According to r2SCAN + transition-state theory with r2SCAN vibrations, Al1 Re2 (No. 139) (stoichiometric compound) (remark: this method missed its lab check on diffusion in compounds; a lower path may exist) has an E_a of Al net-transport diffusivity (not tracer) at 300 °C, ⊥ c of 5.60 eV, a common logarithm of the basal-plane net-transport diffusivity (not the tracer value) of aluminum in cm²/s at 100 °C of -75.0, a common logarithm of the basal-plane net-transport diffusivity (not the tracer value) of aluminum in cm²/s at 300 °C of -48.7, a common logarithm of the basal-plane net-transport diffusivity (not the tracer value) of aluminum in cm²/s at 400 °C of -41.3, a D_0 of Al for net transport (not tracer), ⟂ c of 4 cm²/s and an activation volume for net-transport (non-tracer) diffusion of Al in the basal plane of 1.09 atomic volumes.
At the PBEsol + transition-state theory with r2SCAN vibrations level, Al1 Zr1 (No. 63) (0.2 at% Zr above stoichiometry) (remark: the same calculation in r2SCAN missed its lab check on diffusion in compounds; a lower path may exist) shows an activation energy for net-transport (not tracer) diffusion of Al along the b axis at 300 °C of 3.27 eV, a log10 of the mass-transport (non-tracer) diffusion coefficient of Al along the b axis in cm²/s at 100 °C of -47.7, a log10 of the mass-transport (non-tracer) diffusion coefficient of Al along the b axis in cm²/s at 300 °C of -32.3 and a log10 of the mass-transport (non-tracer) diffusion coefficient of Al along the b axis in cm²/s at 400 °C of -28.0.
At the RPBE + transition-state theory with r2SCAN vibrations level, Al5 Mo1 (No. 167) (0.2 at% Mo above stoichiometry) (remark: the same calculation in r2SCAN missed its lab check on diffusion in compounds; a lower path may exist) shows an E_a of Al net-transport diffusivity (not tracer) at 300 °C, ⊥ c of 0.88 eV, a common logarithm of the basal-plane net-transport diffusivity (not the tracer value) of aluminum in cm²/s at 100 °C of -14.2, a common logarithm of the basal-plane net-transport diffusivity (not the tracer value) of aluminum in cm²/s at 300 °C of -10.1 and a common logarithm of the basal-plane net-transport diffusivity (not the tracer value) of aluminum in cm²/s at 400 °C of -9.0.
According to PBEsol + transition-state theory with r2SCAN vibrations, Al5 W1 (No. 182) (0.2 at% W above stoichiometry) (remark: the same calculation in r2SCAN missed its lab check on diffusion in compounds; a lower path may exist) has an E_a of Al net-transport diffusivity (not tracer) at 300 °C, ⊥ c of 1.74 eV, a common logarithm of the basal-plane net-transport diffusivity (not the tracer value) of aluminum in cm²/s at 100 °C of -25.5, a common logarithm of the basal-plane net-transport diffusivity (not the tracer value) of aluminum in cm²/s at 300 °C of -17.3 and a common logarithm of the basal-plane net-transport diffusivity (not the tracer value) of aluminum in cm²/s at 400 °C of -15.0.
According to PBEsol + transition-state theory with r2SCAN vibrations, Pd2Al3 (P-3m1) (stoichiometric crystal) (remark: the same calculation in r2SCAN missed its lab check on diffusion in compounds; a lower path may exist) has an E_a of Al net-transport diffusivity (not tracer) at 300 °C, ∥ c of 0.92 eV, a log10 of the mass-transport (non-tracer) diffusion coefficient of Al along the c axis in cm²/s at 100 °C of -13.7, a log10 of the mass-transport (non-tracer) diffusion coefficient of Al along the c axis in cm²/s at 300 °C of -9.3 and a log10 of the mass-transport (non-tracer) diffusion coefficient of Al along the c axis in cm²/s at 400 °C of -8.1.
At the PBEsol + transition-state theory with r2SCAN vibrations level, Al8Mo3 (C2/m) (0.2 at.% excess Al, cell with β = 101°) (remark: the same calculation in r2SCAN missed its lab check on diffusion in compounds; a lower path may exist) shows an E_a of Al net-transport diffusivity (not tracer) at 300 °C, ∥ c of 3.65 eV, a log10 of the mass-transport (non-tracer) diffusion coefficient of Al along the c axis in cm²/s at 100 °C of -50.3, a log10 of the mass-transport (non-tracer) diffusion coefficient of Al along the c axis in cm²/s at 300 °C of -33.1 and a log10 of the mass-transport (non-tracer) diffusion coefficient of Al along the c axis in cm²/s at 400 °C of -28.4.
According to RPBE + transition-state theory with r2SCAN vibrations, AuAl (P21/m) (0.2 at.% excess Au, cell with β = 92°) (remark: the same calculation in r2SCAN missed its lab check on diffusion in compounds; a lower path may exist) has an activation energy for net-transport (not tracer) diffusion of Al along the b axis at 300 °C of 0.74 eV, a log10 of the mass-transport (non-tracer) diffusion coefficient of Al along the b axis in cm²/s at 100 °C of -13.3, a log10 of the mass-transport (non-tracer) diffusion coefficient of Al along the b axis in cm²/s at 300 °C of -9.8 and a log10 of the mass-transport (non-tracer) diffusion coefficient of Al along the b axis in cm²/s at 400 °C of -8.8.